Si vacancy near the interface of SiO2 on 4H-SiC(11-20), site coordinated to 4 C in the 4H-SiC layer, at a distance of 3.8 Å from interface 2 by HSE06 (remark: one site in one model) => net spin moment (charge state -2) 2 μB, shortest distance across the vacancy, C-C (charge state -2) 3.29 Å, largest Hirshfeld spin of one atom, on C (charge state -2) 0.54 μB